DFT results

HISS gives the Ga_As centre near the interface of HfO₂-capped GaAs(110) (site 5.2 Å inside GaAs from interface 1, where the upper (110) face of GaAs meets HfO₂, with 4 Ga nearest neighbours) (remark: one site in one model; the same calculation in HSE06 missed its lab check) a transition level above valence band of GaAs (+1/0) of 0.15 eV, a transition level above valence band of GaAs (0/-1) of 0.70 eV and a transition level above valence band of GaAs (-1/-2) of 0.80 eV.

TASK predicts that Ga on As's site near the interface of Al2O3 on As-terminated GaAs(001) (3.4 Å into the GaAs from interface 2, the lower As-terminated (001) face of GaAs against Al2O3, at a site bonded to 4 Ga) (remark: one site in one model; not converged with the cell's size; the same calculation in HSE06 missed its lab check) has a transition level above valence band of GaAs (0/-1) of 0.35 eV.